DFT results

Task: estimate the PBEsol on r2SCAN+rVV10 geometries result for a free-standing (110) film of 8 cation layers cut from monoclinic (P21/c) ZrO2 (with 4 H2O taken up on each face per 39 Å² cell) (remark: the same calculation in r2SCAN+rVV10 missed its lab check).
Answer: surface energy (mean of both faces, relative to the crystal and free H2O at 0 K) -0.7 J/m2 and energy change from the bare film (per H2O taken up, negative if favorable) -1.238 eV

Q: What does optB88-vdW//rev-vdW-DF2 give for the (111) surface of NiSi2 in Fm-3m (outer planes as cut: Si/Ni/Si/Si at depths of 0.0/0.8/1.6/3.1 Å) (remark: not checked against measurements; in this method the crystal is unstable against its neighbouring phases)?
A: The surface energy is 1.1 J/m2.

Q: What does LDA on r2SCAN+rVV10 geometries give for an m-Hf0.5Zr0.5O2 (011) slab in vacuum (P21/c, 8 cation layers) (alternately stacked hafnium and zirconium planes, uncoated) (remark: not checked against measurements)?
A: The surface energy (mean of both faces) is 1.8 J/m2, the energy relative to the bulk monoclinic (P21/c) phase is 515.3 meV per cation and the magnitude of the difference between its faces' vacuum levels is 0.01 eV.

Q: What does HSE06 on r2SCAN+rVV10 geometries give for a free-standing (011) film of 4 cation layers cut from polar orthorhombic (Pca21) HfO2 (polar axis c, with 1 × (F⁻ added on the positive face and O replaced by F on the negative face) per 37 Å² cell) (remark: not checked against measurements)?
A: The surface energy (mean of both faces, relative to the crystal and free HF and H2O at 0 K) is 0.8 J/m2, the energy relative to the bulk monoclinic (P21/c) phase and free HF and H2O at 0 K is 542.1 meV per cation, the energy of the crystal that it was cut from relative to the bulk monoclinic (P21/c) phase is 72.4 meV per cation, the energy change from the bare film (per pair of charges put on the faces, taking up HF and giving off H2O, negative if favorable) is -4.180 eV, the vacuum level at the polarization's positive face minus that at its negative face is 2.00 eV and the change in ionisation energy from the bare film (from the bulk band edge, mean of both faces) is 1.11 eV.

Task: estimate the one-shot HSE06 on r2SCAN+rVV10 orbitals and geometries result for a free-standing (110) film of 18 cation layers cut from anatase (I41/amd) TiO2 (bare) (remark: not checked against measurements).
Answer: surface energy (mean of both faces) 1.2 J/m2

Task: estimate the one-shot HSE06 on r2SCAN+rVV10 orbitals and geometries result for an unsupported (110) thin film of fluorite-structured CeO2 (Fm-3m) with 8 cation layers (1 O per face in a 42 Å² surface unit cell, each replaced with 2 F) (remark: not checked against measurements).
Answer: surface energy (mean of both faces, relative to the crystal and free HF and H2O at 0 K) 0.3 J/m2, energy relative to the bulk cubic (fluorite, Fm-3m) phase and free HF and H2O at 0 K 88.3 meV per cation, energy change from the bare film (per O replaced by 2 F, taking up HF and giving off H2O, negative if favorable) -2.315 eV and change in ionisation energy from the bare film (from the bulk band edge, mean of both faces) 2.33 eV

Q: What does one-shot HSE06 on r2SCAN+rVV10 orbitals and geometries give for a free-standing (01-11) film of 2 cation layers cut from hexagonal (P-3m1) La2O3 (clean slab, indexed to a 3.9 × 3.9 × 6.1 Å bulk cell) (remark: not checked against measurements)?
A: The surface energy (mean of both faces) is 0.6 J/m2 and the energy relative to the bulk hexagonal (P-3m1) phase is 549.6 meV per cation.

Q: What does one-shot HSE06 on r2SCAN+rVV10 orbitals and geometries give for a freestanding Ga2O3 membrane with (001) faces and 5 cation layers, taken from the β polymorph (C2/m) (clean slab, indexed to a 12.2 × 3.0 × 5.8 Å bulk cell) (remark: not checked against measurements)?
A: The surface energy (mean of both faces) is 1.3 J/m2 and the energy relative to the bulk β (C2/m) phase is 311.0 meV per cation.

Task: estimate the r2SCAN+rVV10 result for a (11-20) slab in vacuum with 14 cation layers cleaved from bulk wurtzite ZnO (space group P6_3mc) (unpassivated) (remark: not checked against measurements).
Answer: surface energy (mean of both faces) 1.3 J/m2, energy relative to the bulk wurtzite (P63mc) phase 174.9 meV per cation and magnitude of the difference between its faces' vacuum levels 0.01 eV

Q: What does r2SCAN+rVV10//rev-vdW-DF2 give for cubic RuSi(2 1 0) in Pm-3m (outer planes as cut: Ru/Si/Ru/Si at depths of 0.0/0.7/1.3/2.0 Å) (remark: not checked against measurements)?
A: The surface energy (at mid-range chemical potentials) is 2.7 J/m2.

Q: What does LDA on r2SCAN+rVV10 geometries give for an unsupported (001) nanosheet of 3 cation layers taken from the θ polymorph of Al2O3 (C2/m) (clean slab, indexed to a 11.8 × 2.9 × 5.6 Å bulk cell) (remark: not checked against measurements)?
A: The surface energy (mean of both faces) is 2.2 J/m2, the energy relative to the bulk α (corundum, R-3c) phase is 898.3 meV per cation, the energy of the crystal that it was cut from relative to the bulk α (corundum, R-3c) phase is 127.8 meV per cation and the magnitude of the difference between its faces' vacuum levels is 0.59 eV.

Q: What does optB88-vdW//rev-vdW-DF2 give for the (210) surface of HfSi in Pnma (outer planes as cut: Si2/Si2/Hf2/Hf2 at depths of 0.0/1.7/1.9/2.4 Å, axes: 6.9 × 3.8 × 5.2 Å) (remark: not checked against measurements)?
A: The surface energy (at mid-range chemical potentials) is 2.2 J/m2.